Q: What does r²SCAN+rVV10 give for SrCa3Ni in P-1?
A: The density of states at the Fermi energy is 0.76 per eV per atom.

Q: What does r2SCAN meta-GGA give for NiPd3Au4 in I4/mmm?
A: The density of states at the Fermi energy is 0.56 per eV per atom.

Task: estimate the r2SCAN meta-GGA result for Ca3Pt6SiB2 in R-3m, No. 166.
Answer: density of states at the Fermi energy 0.31 per eV per atom

Q: What does r²SCAN+rVV10 give for the iron niobium sulfide FeNbS5 in P21/m, No. 11?
A: The density of states at the Fermi energy is 0.21 per eV per atom.

Q: What does r2SCAN meta-GGA give for Y3Mg2Pd4 intermetallic in C2/m, No. 12?
A: The density of states at the Fermi energy is 0.47 per eV per atom.

Task: estimate the r2SCAN meta-GGA result for the hafnium iron arsenide HfFe4As2 in P42/mnm, No. 136.
Answer: density of states at the Fermi energy 0.59 per eV per atom

Q: What does r2SCAN meta-GGA give for La5Mg4Ga in P4/mmm?
A: The density of states at the Fermi energy is 0.81 per eV per atom.

Q: What does r2SCAN meta-GGA give for Sc3AsTe in P21/m, No. 11?
A: The density of states at the Fermi energy is 0.54 per eV per atom.

Task: estimate the r2SCAN meta-GGA result for LaY5Au4 intermetallic in P4/mmm, No. 123.
Answer: density of states at the Fermi energy 0.76 per eV per atom

Task: estimate the r2SCAN meta-GGA result for Ca3Cu4Al4 intermetallic in I-43m, No. 217.
Answer: density of states at the Fermi energy 0.67 per eV per atom

Q: What does r2SCAN meta-GGA give for CaLaMg14 intermetallic in P-6m2, No. 187?
A: The density of states at the Fermi energy is 0.41 per eV per atom.

Task: estimate the r2SCAN meta-GGA result for V2Ru intermetallic in C2/m, No. 12.
Answer: density of states at the Fermi energy 0.69 per eV per atom

Task: estimate the r2SCAN meta-GGA result for Ca2TaIr3 intermetallic in P63/mmc, No. 194.
Answer: density of states at the Fermi energy 0.51 per eV per atom

Q: What does r2SCAN meta-GGA give for Sr3Pd4Sn2 intermetallic in C2/m, No. 12?
A: The density of states at the Fermi energy is 0.54 per eV per atom.

Task: estimate the r2SCAN meta-GGA result for Ti6RhSn2 in P-62m.
Answer: density of states at the Fermi energy 0.84 per eV per atom

Task: estimate the r2SCAN meta-GGA result for LaFe9Al2 intermetallic in P4/mbm, No. 127.
Answer: density of states at the Fermi energy 0.79 per eV per atom

Q: What does r2SCAN meta-GGA give for HfCo6Ga5 intermetallic in Cmmm, No. 65?
A: The density of states at the Fermi energy is 0.28 per eV per atom.

Q: What does r2SCAN meta-GGA give for Sc4IrAg3 in P4/mmm?
A: The density of states at the Fermi energy is 0.72 per eV per atom.

Q: What does r2SCAN meta-GGA give for Y7PdS5 in Cmcm?
A: The density of states at the Fermi energy is 0.44 per eV per atom.

Q: What does r2SCAN meta-GGA give for the lutetium iron silicide Lu2Fe3Si5 in P4/mnc, No. 128?
A: The density of states at the Fermi energy is 0.32 per eV per atom.

Task: estimate the r2SCAN meta-GGA result for LaFe4Al intermetallic in Cmmm, No. 65.
Answer: density of states at the Fermi energy 0.61 per eV per atom

Task: estimate the r2SCAN meta-GGA result for CaLa4Co2 in P-1.
Answer: density of states at the Fermi energy 0.79 per eV per atom

Q: What does r2SCAN meta-GGA give for TiNiCu2 intermetallic in F-43m, No. 216?
A: The density of states at the Fermi energy is 0.77 per eV per atom.

Task: estimate the r2SCAN meta-GGA result for La2GaAl7 intermetallic in P4mm, No. 99.
Answer: density of states at the Fermi energy 0.49 per eV per atom